Computed values

ThCoGe (space group P4/nmm, #129) by DFT (r2SCAN) → maximum atomic magnetic moment μ_max 1.17 μ_B, net magnetization 0.24 T, unsigned degree of spin polarisation at E_F 41 %, magnetic energy difference ΔE = E_other − E_FM (lowest-energy other order) 47 meV per magnetic atom
CuNiF5 (space group Cc, #9) by r2SCAN+U → maximum atomic magnetic moment μ_max 1.66 μ_B, net magnetization 0.00 T, magnetic energy difference ΔE = E_other − E_FM (lowest-energy other order) -55 meV per magnetic atom
KMn2SnO6 (space group Cmcm, #63) by DFT (PBE) → maximum atomic magnetic moment μ_max 3.05 μ_B, net magnetization 0.07 T, magnetic energy difference ΔE = E_other − E_FM (lowest-energy other order) -28 meV per magnetic atom
alpha-Sr2VO4 by PBE+U → maximum atomic magnetic moment μ_max 0.76 μ_B, net magnetization 0.00 T, magnetic energy difference ΔE = E_other − E_FM (lowest-energy other order) -61 meV per magnetic atom